Computed values

At the r²SCAN+D3(BJ) level, C5H12Cl2N4OZn (space group P-1) (at 6 GPa) shows a me* of 2.07 m_e. At the r²SCAN+D3(BJ) level, C₃HClTe₃ (space group #14) (at a pressure of 4 GPa) shows an a of 3.952 Å, a length of lattice vector b of 11.02 Å, a unit-cell edge length c of 14.18 Å, a ρ of 4.898 g cm⁻³ and a mean nearest-neighbor separation of 1.673 Å. At the r²SCAN+D3(BJ) level, C₁₀H₈N₆ (space group #14) (applied [100]–[010] shear of +1.12%) shows a strain energy of 0.027 meV atom⁻¹ and a tangential stress of 0.087 GPa. At the rMS-RPBEl level, CIn4Cl6O (space group R3m) (at 1 GPa) (remark: doubtful) shows a me* of 0.55 m_e. According to PET-MAD-S 1.6 (machine-learned potential), Au2CuP (space group P4/mmm) has a bulk modulus of 138 GPa. According to PBEsol, ordered AgBS₀.₅Se₁.₅ (space group #5) (ordered C2 structure with 33% unlike-atom pairs) has a volume per atom of 17.8 Å³ per atom. According to r²SCAN+rVV10, FeLiBr₂I₂ (space group #5) has a magnetic moment per atom of 0.00 μB/atom. According to LDA, NiPt₄ (space group #139) (remark: doubtful) has a spin polarization P close to the Fermi level of -6.01 %. At the PBEsol level, Hg₃GeO₄ (space group #1) shows a volume per atom of 18.1 Å³ per atom. According to PET-OMat-S+D3(BJ) (machine-learned potential), Ag₂Mg₂Sr₃As₄ (space group #164) has a ΔHf of -0.86 eV/atom. According to r²SCAN, CdHg3PbSe5 (space group Imm2) (remark: doubtful) has a hole conductivity effective mass (directional harmonic mean) of 0.176 m_e. At the r²SCAN level, La2CoAg (space group P21/m) (+1.5% uniaxial strain along [010]) shows a distance from lanthanum to the furthest atom in its first coordination sphere of 3.005 Å. At the CHGNet 0.3.0 (machine-learned potential) level, Zn₂WZr₅ (space group #139) (-3% biaxial strain parallel to (110), zero out-of-plane strain) shows a strain energy of 24.49 meV atom⁻¹ and a ⟨σ∥⟩ (tension positive) of -6.940 GPa. At the v2-sregTM level, CBr₂Se₄ (space group #33) shows a hole conductivity effective mass (directional harmonic mean) of 2.190 m_e. At the r²SCAN level, SnCa₂O₄ (space group #139) shows a ΔHf of -2.62 eV/atom. At the HSEsol level, Be₂BO₃H (space group #167) shows a calculated VBM–CBM gap of 7.55 eV.